Simulation summary

Compound & System & Method & Remark & Energy relative to the wurtzite phase [meV per formula unit] \\
\hline
zinc-blende-structured GaN with 2.08 compensating cation vacancies per 100 cation sites and 2.08 compensating N vacancies per 100 N sites & unstrained Ga$_{47}$N$_{47}$ supercell & r²SCAN+rVV10 & not checked against measurements; a structure wasn't relaxed in its final electronic state; sensitive to the k-mesh or electronic state & 14.1 \\
zinc blende GaN doped with Hf on 12.5% of cation sites, charge-compensated by cation vacancies on 4.17% of cation sites & zero pressure, one Ga$_{40}$Hf$_6$N$_{48}$ SQS & r²SCAN+rVV10 & not checked against measurements & 43.3 \\
GaN, layered hexagonal, buckling suppressed by constraint, Lu dopant on 33.3% of cation sites & zero pressure, one Ga$_{32}$Lu$_{16}$N$_{48}$ SQS & LDA & not checked against measurements & 221.9 \\
nonpolar layered hexagonal Al$_{0.67}$Sc$_{0.33}$N with its layers held flat and magnesium substituting for 4.17% of the cations and oxygen for 4.17% of the anions & zero pressure, one Al$_{30}$Sc$_{16}$Mg$_2$N$_{46}$O$_2$ SQS & LDA & not checked against measurements & 22.9 \\
(Ca, Ta)-codoped AlN in the rocksalt structure (16.7% and 8.33% of cation sites, respectively) & zero pressure, one Al$_{36}$Ca$_8$Ta$_4$N$_{48}$ SQS & GGA-PBEsol & the same calculation in r2SCAN+rVV10 missed its lab check & 175.4 \\
B3-type Ga$_{0.75}$Sc$_{0.25}$N with Y at 12.5% cation-site occupancy & zero pressure, one Ga$_{30}$Sc$_{12}$Y$_6$N$_{48}$ SQS & GGA-PBEsol & not checked against measurements & 70.8 \\
boron-doped Al$_{0.67}$Sc$_{0.33}$N, rocksalt phase, doping level 8.33% of cation sites & zero pressure, one Al$_{28}$Sc$_{16}$B$_4$N$_{48}$ SQS & LDA & the same calculation in r2SCAN+rVV10 missed its lab check & 77.1 \\
rock salt Al0.67Sc0.33N with B on 4.17% of the cation sites & stress-free, one quasi-random Al30Sc16B2N48 cell & GGA-PBEsol & the same calculation in r2SCAN+rVV10 missed its lab check & 43.7 \\
B3-type Zn$_{0.67}$Mg$_{0.33}$O with Be at 8.33% cation-site occupancy & zero pressure, one Zn$_{28}$Mg$_{16}$Be$_4$O$_{48}$ SQS & r²SCAN+rVV10 & not checked against measurements & 21.7 \\
B3-type GaN with In at 8.33% cation-site occupancy & zero pressure, one Ga$_{44}$In$_4$N$_{48}$ SQS & r²SCAN+rVV10 & not checked against measurements & 14.0 \\
zinc blende GaN with Gd on 41.7% of the cation sites & stress-free, one quasi-random Ga28Gd20N48 cell & r²SCAN+rVV10 & not checked against measurements & 69.8 \\
boron-doped Al$_{0.75}$Sc$_{0.25}$N, rocksalt phase, doping level 4.17% of cation sites & zero pressure, one Al$_{34}$Sc$_{12}$B$_2$N$_{48}$ SQS & r²SCAN & the same calculation in r2SCAN+rVV10 missed its lab check & 204.6 \\